Within DD-PBE0, tetragonal K2O in P4_2/mnm is found to have a calculated band gap of 2.8 eV.

rhombohedral Cs3Rb2CuSbP in R3m was studied in GW (G0W0 from HSE06), where its calculated band gap equals 2.0 eV.

tetragonal CdIn2GeP4 in I-42m (on the lattice of CdIn2GeAs4) was studied in GW (G0W0 from HSE06), where its calculated band gap equals 0.9 eV.

Within HSE06, monoclinic RbUO3Cl in P2_1/m (+1% uniaxial strain along [100]) is found to have a calculated band gap of 3.8 eV.

Within B3LYP, orthorhombic SnGaBO4 in Pnma is found to have a calculated band gap of 4.5 eV.

monoclinic C2H8FN4O4P in Cc (at 4.5 GPa) was studied in DSH, where its calculated band gap equals 8.9 eV.

Within RS-DDH, La2Zr2O7 pyrochlore (+2.4% biaxial strain in the (111) plane, other dimensions held) is found to have a calculated band gap of 6.2 eV.

rhombohedral MgCdHg2Se4 in R3m (R3m order with 30% unlike pairs) was studied in HSE06, where its calculated band gap equals 0.7 eV.

Within HSE06@PBE, tetragonal KLaSn2O6 in P4/mmm (-2.4% uniaxial strain along [100]) is found to have a calculated band gap of 3.3 eV.

Within LDA, trigonal Ga3Se2S in P3m1 (at 2 GPa) is found to have a calculated band gap of 0.8 eV.

Within PBEsol, monoclinic HfSn3S4Te4 in C2 is found to have a calculated band gap of 0.0 eV.

Within TASK, triclinic C6H12N2PdS4 in P-1 is found to have a calculated band gap of 2.7 eV.

Within MS2, monoclinic InGa2NAsP in Cm is found to have a calculated band gap of 0.0 eV.

Within r2SCAN, tetragonal MgSc3Cu2 in P4/mmm is found to have a calculated band gap of 0.0 eV.

monoclinic SnSeO5 in C2/c was studied in PBEsol, where its calculated band gap equals 1.8 eV.

monoclinic In2Ti2O7 in C2/m was studied in DD-r2SCANH, where its calculated band gap equals 5.7 eV.